DFT results

Task: estimate the PET-MAD-S 1.6+D3(BJ) (machine-learned potential) result for In2SeS [P-3m1].
Answer: lowest Γ-point phonon frequency excluding acoustic modes (imaginary reported as negative) 20.44 1/cm

Q: What does rSCAN give for PtIn2 [Fm-3m]?
A: The density of electronic states g(E) within roughly 0.2 eV on either side of the Fermi level is 0.362 states/eV per atom and the Fermi velocity averaged over the Fermi surface is 12.00 10⁵ m/s.

Task: estimate the PBE result for CuInW2O8 [P2].
Answer: formation energy from the elements -1.83 eV per atom

Q: What does PET-OMat-S (machine-learned potential) give for ScMoMnCo [P4mm]?
A: The volume is 14.4 Å^3/atom.

Task: estimate the PBE+U result for MnFeTa2O8 [Cm].
Answer: highest spin moment of any atom 4.310 Bohr magnetons

Q: What does PBE give for ZrV2TaSi8 [C222]?
A: The formation energy from the elements is -0.42 eV per atom.

Task: estimate the PET-OMat-S (machine-learned potential) result for CoNi3Ge2Si2 [Pm].
Answer: bulk modulus 157 GPa

Task: estimate the HSE03 result for CaMnAsBi [I4/mmm] (+3% equibiaxial strain in (001)).
Answer: magnetic moment 0.00 μB per atom

Task: estimate the PBEsol result for WCo2Al [Fm-3m] (AFM stacking of FM (110) layers).
Answer: density of electronic states g(E) within roughly 0.4 eV on either side of the Fermi level 0.866 states/eV per atom, highest spin moment of any atom 0.780 Bohr magnetons and relative energy (reference: run with ferromagnetic initial moments) 4.98 meV per Co atom

Task: estimate the PBEsol result for MnZnAl4Te8 [C2].
Answer: magnetic moment 0.36 μB per atom

Q: What does SCC-DFTB (tight binding) give for BC8 silicon (-1.5% equibiaxial strain in (001))?
A: The lowest Γ-point phonon frequency excluding acoustic modes (imaginary reported as negative) is 167.0 1/cm.

Q: What does PBE give for AgI [F-43m]?
A: The one-third of the trace of the high-frequency dielectric tensor is 5.115, the mean long-wavelength refractive index is 2.262 and the Δn (n_e − n_o) is 0.000.
Measurements on it find an electronic permittivity of 4.9 (zincblende) and a refractive index of 2.22 (sphalerite, at 589 nm). Measurements on AgI (iodyrite, P63mc) find a size of the birefringence of 0.01 (single crystal, at 589 nm).

Q: What does PBEsol give for PdNi2Sn [Fm-3m]?
A: The density of electronic states g(E) within roughly 0.2 eV on either side of the Fermi level is 0.592 states/eV per atom and the Fermi velocity averaged over the Fermi surface is 5.663 10⁵ m/s.

Task: estimate the optB88-vdW result for TiTaNbC3 [P-3m1] (P-3m1 order with 0% unlike pairs).
Answer: density of electronic states g(E) within roughly 0.4 eV on either side of the Fermi level 0.316 states/eV per atom and relative energy taking the P-3m1 atomic ordering with 33% unlike-species pairs as zero 10.10 meV per atom

Q: What does GFN1-xTB (tight binding) give for GeSi9 [R3m]?
A: The hole effective mass m_h* harmonically averaged over directions is 0.289 m_e.

Q: What does CHGNet 0.3.0 (machine-learned potential) give for Co5Pd3Si2Ge2 [Pmm2] (at 1.5 GPa) (remark: doubtful: it relaxed to a cell whose proportions differ from the given one's by over 8%)?
A: The volume is 12.7 Å^3/atom.